First-principles data

1. NiGa₁₆TiSn₆O₄₀ [P1, No. 1]: r²SCANh formation energy per atom -1.95 eV atom⁻¹